{"compound": "CdGa4P4Se", "space_group": "No. 160", "method": "mBEEF", "directionally averaged hole effective mass (harmonic mean) [m₀]": 0.272}
{"compound": "Cs2Hg3Ti2S8", "space_group": "No. 2", "method": "HSE12s", "remark": "doubtful", "directionally averaged hole effective mass (harmonic mean) [m₀]": 3.048}
{"compound": "Sc3SbS3", "space_group": "No. 8", "method": "GGA-PBEsol", "remark": "doubtful", "directionally averaged hole effective mass (harmonic mean) [m₀]": 1.039}
{"compound": "BeHgMnTe3", "space_group": "No. 44", "method": "GAM", "remark": "not the ground state", "directionally averaged hole effective mass (harmonic mean) [m₀]": 0.130, "highest spin moment of any atom [Bohr magnetons]": 4.431}
{"compound": "Cu2CaSiSe4", "space_group": "I-42m", "method": "PBEsol+U+SOC", "directionally averaged hole effective mass (harmonic mean) [m₀]": 0.638}
{"compound": "Cs2SnCd2Te4", "space_group": "No. 12", "method": "GGA-PBEsol", "directionally averaged hole effective mass (harmonic mean) [m₀]": 0.786, "Voigt–Reuss–Hill shear modulus [GPa]": 12.26, "Hill Young's modulus EH [GPa]": 30.86, "Hill-averaged Poisson ratio": 0.259, "longitudinal wave velocity of the polycrystalline aggregate [km/s]": 2.591}
{"compound": "KHClI", "space_group": "No. 6", "method": "PBEsol+D3(BJ)", "remark": "doubtful", "directionally averaged hole effective mass (harmonic mean) [m₀]": 1.264}
{"compound": "LiTaPtCd", "space_group": "No. 216", "method": "r²SCAN", "directionally averaged hole effective mass (harmonic mean) [m₀]": 0.391}